a (110)-oriented Rb₂KGdI₆ surface [C2] was studied in r2SCAN+rVV10, where its surface energy equals 0.2 J/m2.

Within r2SCAN+rVV10, GaGeS [P3̄m1] is found to have a volume of 22 Å³/atom.

Within r2SCAN meta-GGA, a cobalt interstitial defect in Zr₂GaC [P6₃/mmc] is found to have a volume that one added Co atom takes up of 3.3 Å³ and a change of the cell's net moment with one Co atom added of 1.39 μB.

norbergite-type Fe₃BO₆ was studied in r2SCAN+U, where its largest atomic moment equals 3.89 μB, its magnetisation equals 0.00 T and its lead of parallel spins over the best other order equals -199 meV per magnetic atom.